{"formula": "SrAg2Si2", "sg": "I4/mmm", "xc": "r2SCAN", "remark": "not checked against measurements", "SF, summed over both spins [Å⁻²]": 19.8, "average Fermi velocity [×10⁵ m/s]": 9.05, "electronic density of states at the Fermi energy, N(EF) [states/(eV atom)]": 0.276}
{"formula": "LiPt7", "sg": "Fm-3m", "xc": "r2SCAN + SOC", "remark": "not checked against measurements", "SF, summed over both spins [Å⁻²]": 48.6, "average Fermi velocity [×10⁵ m/s]": 4.56, "electronic density of states at the Fermi energy, N(EF) [states/(eV atom)]": 1.12}
{"formula": "NbRh3", "sg": "P6_3/mmc", "xc": "LAK", "remark": "not checked against measurements", "SF, summed over both spins [Å⁻²]": 33.3, "average Fermi velocity [×10⁵ m/s]": 5.51, "electronic density of states at the Fermi energy, N(EF) [states/(eV atom)]": 0.590}
{"formula": "hcp Ca", "xc": "LAK", "remark": "not checked against measurements", "SF, summed over both spins [Å⁻²]": 19.5, "average Fermi velocity [×10⁵ m/s]": 5.38, "electronic density of states at the Fermi energy, N(EF) [states/(eV atom)]": 1.17}
{"formula": "Mo2CoB2", "sg": "Immm", "xc": "r2SCAN", "remark": "not checked against measurements", "SF, summed over both spins [Å⁻²]": 29.1, "average Fermi velocity [×10⁵ m/s]": 3.86, "electronic density of states at the Fermi energy, N(EF) [states/(eV atom)]": 0.535}
{"formula": "D022 TaPd3", "xc": "r2SCAN + SOC", "remark": "not checked against measurements", "SF, summed over both spins [Å⁻²]": 20.0, "average Fermi velocity [×10⁵ m/s]": 6.23, "electronic density of states at the Fermi energy, N(EF) [states/(eV atom)]": 0.330}
{"formula": "MnP-type IrSi", "xc": "LAK", "remark": "not checked against measurements; the lattice has imaginary phonons at 295 K in one or more functionals", "SF, summed over both spins [Å⁻²]": 17.7, "average Fermi velocity [×10⁵ m/s]": 5.03, "electronic density of states at the Fermi energy, N(EF) [states/(eV atom)]": 0.317}
{"formula": "beta-ZrSi", "xc": "HSE06", "remark": "not checked against measurements", "SF, summed over both spins [Å⁻²]": 12.8, "average Fermi velocity [×10⁵ m/s]": 7.19, "electronic density of states at the Fermi energy, N(EF) [states/(eV atom)]": 0.210}
{"formula": "α-MoSi2", "sg": "I4/mmm", "xc": "r2SCAN + SOC", "remark": "not checked against measurements", "SF, summed over both spins [Å⁻²]": 5.17, "average Fermi velocity [×10⁵ m/s]": 6.41, "electronic density of states at the Fermi energy, N(EF) [states/(eV atom)]": 0.0683}
{"formula": "TiRh3", "sg": "Pm-3m", "xc": "HSE06", "remark": "not checked against measurements", "SF, summed over both spins [Å⁻²]": 39.0, "average Fermi velocity [×10⁵ m/s]": 6.83, "electronic density of states at the Fermi energy, N(EF) [states/(eV atom)]": 0.571}
{"formula": "PtAg3", "sg": "Pm-3m", "xc": "r2SCAN + SOC", "remark": "not checked against measurements", "SF, summed over both spins [Å⁻²]": 27.4, "average Fermi velocity [×10⁵ m/s]": 10.2, "electronic density of states at the Fermi energy, N(EF) [states/(eV atom)]": 0.315}
{"formula": "CsCl-type LuPd", "xc": "RPBE", "remark": "not checked against measurements", "SF, summed over both spins [Å⁻²]": 35.1, "average Fermi velocity [×10⁵ m/s]": 8.07, "electronic density of states at the Fermi energy, N(EF) [states/(eV atom)]": 0.581}
{"formula": "V2AlC MAX phase", "sg": "P6_3/mmc", "xc": "RPBE", "remark": "not checked against measurements", "SF, summed over both spins [Å⁻²]": 24.6, "average Fermi velocity [×10⁵ m/s]": 3.69, "electronic density of states at the Fermi energy, N(EF) [states/(eV atom)]": 0.641}
{"formula": "Ti2AlN", "sg": "P63/mmc", "xc": "TASK", "remark": "not checked against measurements", "SF, summed over both spins [Å⁻²]": 22.5, "average Fermi velocity [×10⁵ m/s]": 4.66, "electronic density of states at the Fermi energy, N(EF) [states/(eV atom)]": 0.427}
{"formula": "L12 Al3Sc", "xc": "r2SCAN + SOC", "remark": "not checked against measurements", "SF, summed over both spins [Å⁻²]": 23.2, "average Fermi velocity [×10⁵ m/s]": 9.47, "electronic density of states at the Fermi energy, N(EF) [states/(eV atom)]": 0.291}
{"formula": "Li2IrIn", "sg": "F-43m", "xc": "HSE06", "remark": "not checked against measurements", "SF, summed over both spins [Å⁻²]": 27.0, "average Fermi velocity [×10⁵ m/s]": 10.1, "electronic density of states at the Fermi energy, N(EF) [states/(eV atom)]": 0.261}